Simulation summary

compound  case  functional  remark  result
α-cristobalite SiO2(101) surface with a single-silanol density of 4.9 nm⁻²  reaction O-GeH3* + O3 → O-GeH2(OOOH)* (oxidant's insertion; following O-H* + Ge2H6 → O-GeH3* + GeH4; the grafted Ge is bonded to one O of the surface; GeH3 = germyl), 1.63 nm² surface cell  HSE06-D3(BJ)//r2SCAN+rVV10  not checked against measurements  adsorption energy before reaction (negative if bound) -0.25 eV; reaction energy ΔE, separated reactants → product -3.09 eV; reaction energy at the most stable site found, from separated reactants to product -3.34 eV
β-Si3N4(0001) with 6.0 NH2 and 6.0 NH per nm²  reaction N-SiH(NMe2)2* + N → N-SiH(NMe2)(NMeCH2)* + NH (hydrogen abstraction by a radical; following N-H* + SiH(NMe2)3 → N-SiH(NMe2)2* + HNMe2; the grafted Si is bonded to one NH of the surface), 1.50 nm² cell  r2SCAN+rVV10  not checked against measurements; no other adsorption site was searched  reactant adsorption energy (negative if bound) -0.18 eV
Si(100)-(2×1), with one H on each dimer atom  etch step (*Si)2(*SiH)Si• + CHF3(g) → (*Si)2(*SiH)SiF + CHF2(g) (the dangling bond taking F from CHF3), 1.18 nm² cell  HSE06-D3(BJ)//r2SCAN+rVV10 with a ωB97M-V cluster correction  not checked against measurements  reactant adsorption energy (negative if bound) -0.15 eV; energy of reaction for infinitely separated reactants and products -0.32 eV; reaction energy ΔE_r (free reactants to adsorbed products, desorption excluded) -0.49 eV; E_des of the gaseous product 0.17 eV
Ge(111), with one H on each top Ge atom  etch step (*Ge)3GeH + I(g) → (*Ge)3Ge• + HI(g) (I• taking H), 1.25 nm² cell  HSE06-D3(BJ)//r2SCAN+rVV10 with a CCSD(T) cluster correction  not checked against measurements; its electronic state is in doubt; without the halogen atom's spin-orbit coupling  reactant adsorption energy (negative if bound) -0.42 eV